1. KBaSb2O6 (Fm-3m): r²SCAN+rVV10 D_calc 6.23 g/cc, decomposition energy ΔEd (compound minus competing phases) 35 meV per atom, E_coh 4.63 eV/atom, Fermi-level density of states 0.07 per eV per atom
2. HfTiH3 (C2/m): r2SCAN D_calc 8.23 g/cc, decomposition energy ΔEd (compound minus competing phases) 9 meV per atom, E_coh 4.11 eV/atom, Fermi-level density of states 0.18 per eV per atom
3. Pd2IrTe6 (P-31m): r²SCAN+rVV10 volume per atom 24.4 Å³ per atom
4. Ba2P (Pnma): r2SCAN D_calc 4.79 g/cc, decomposition energy ΔEd (compound minus competing phases) 92 meV per atom, E_coh 3.43 eV/atom, Fermi-level density of states 0.15 per eV per atom
5. K2MgPd2 (P4/nmm), wavelength: 633, thickness: 10: PBEsol smallest eigenvalue of the plasma frequency tensor 2.67 eV, intermediate principal plasma energy normalized to the largest 1, power reflection coefficient at 633 nm 51 %, Q_LSP (−ε′/ε″) at 633 nm 0.59, L* 73, a* 6
6. LiTlCdO3 (C2/m): r2SCAN volume per atom 12.4 Å³ per atom
7. In3GaN4 (I-42m): r2SCAN D_calc 6.76 g/cc, decomposition energy ΔEd (compound minus competing phases) 33 meV per atom, E_coh 3.85 eV/atom
8. HgO (I4/mmm): r²SCAN+rVV10 energy width ΔE of the transparent range above the lowest plasmon resonance 0.49 eV, width of the photon-energy range with indefinite permittivity 0.11 eV, chroma C* 4, L* 61, a* 0.00, CIELAB yellow-blue coordinate b* 4